Simulation summary

formula	symmetry	system	method	result
Cd3Hg3Se2Te4	P3m1	neutral vacancy on the mercury sublattice (site 3 of 3), 36-atom host supercell	PBE	mean outward shift of the defect site's first shell of neighbours -0.292 Å; largest shift of a host atom 0.310 Å
TiMoSi2	Pmn2_1	(100)-oriented surface, 7.9 Å slab	r²SCAN+rVV10	work function 4.40 eV